Computed values

compound; case; theory; remark; result
Ge(110):H (1 H per top Ge); etch step (*Ge)(*GeH)2GeBr + HBr(g) → (*GeH)2GeBr2 + *GeH (HBr breaking the Ge-Ge back bond), 1.36 nm² slab model; HSE06-D3(BJ)//r²SCAN+rVV10; not checked against measurements; "ΔE_ads prior to reaction (< 0 when bound) -0.27 eV; product energy minus the sum of the isolated reactant energies -0.19 eV"
(101)-oriented alpha-cristobalite SiO2 with a silanol number of 4.9 OH/nm2 (all single silanols); "reaction O-Ga(NMe2)2* + NH3 → O-Ga(NH2)(NMe2)* + HNMe2 (co-reactant's ligand exchange; following O-H* + Ga(NMe2)3 → O-Ga(NMe2)2* + HNMe2; the grafted Ga is bonded to one O and one OH of the surface), lateral cell size 1.63 nm²"; HSE06-D3(BJ)//r²SCAN+rVV10 with a CCSD(T) cluster correction; "not checked against measurements; includes a rearrangement of the surface"; ΔE_ads of the pre-reaction complex (negative when bound) -0.85 eV